Calculated properties

The (11-20) surface of KCuSe (P63/mmc) (8.2 Å film) was studied in TASK, where its ionization potential equals 3.56 eV.
Within DFT (PBEsol), a (110) slab of RhPt (#141) (9.5 Å thick layer) is found to have a density of states within about 0.2 eV of the Fermi level of 1.717 states/eV per atom.
The (110) surface of Nb3Au2 (I4/mmm) (7.2 Å film) was studied in DFT (PBEsol), where its work function equals 4.70 eV.
MgCu6Al (#187) was studied in WC, where its density of states within about 0.4 eV of the Fermi level equals 0.292 states/eV per atom.
Within DFT (PBEsol), a (11-20) slab of Cd5SSeTe3 (#160) (6.7 Å thick layer) is found to have an electron affinity of 3.96 eV.
The (11-20) surface of TiCoAl2 (R3m) (7.1 Å film) was studied in DFT (PBEsol), where its density of states within about 0.2 eV of the Fermi level equals 0.891 states/eV per atom.
V_Ga^{×} (site 1 of 3) in Ca2Cu3ZnGa4 (#115) (supercell size: 30 atoms, reference: pure elements) was studied in HSE06 hybrid DFT (remark: doubtful: it includes the strain energy of another functional's geometry), where its defect formation energy equals 1.27 eV.
Within HSE06 hybrid DFT, a slab cut parallel to the (110) plane of IrCo2Al (≈7-Å-thick layer) (remark: doubtful) is found to have a work function of 4.21 eV.